Simulation summary

crystal, symmetry, functional, remark, energy of formation [eV/atom]
Pt3TeSSe4, Cm, GGA-PBE, doubtful: it includes the strain energy of another functional's geometry, -0.3